{"compound": "CuPt-ordered InGaP₂", "space_group": "R3m, no. 160", "system": "R3m order with 50% unlike pairs", "method": "DFT (PBEsol)", "energy measured from that of the R3m ordering with an unlike-pair fraction of 25% [meV/atom]": 0.592}